| Formula | Case | Functional | Remark | Vertical level above valence band of InAs (charge +2 to +3) [eV] | Relaxation energy after the vertical transition (charge +2 to +3) [eV] | Mass-weighted displacement ΔQ between the charge states (+3/+2) [amu^½ Å] |
|---|---|---|---|---|---|---|
| an As vacancy near the interface of Al2O3 on In-terminated InAs(001) | 2.0 Å into the InAs from interface 1, the upper cation-terminated (001) face of InAs against Al2O3, at a site bonded to 4 In | HSE06 | one site in one model; one charge is only metastable; includes a wider rearrangement of the stack; the defect moves or rebonds away from this site; not converged with the cell's size; this method missed its lab check; includes rebonding | -0.28 | 0.66 | 10.6 |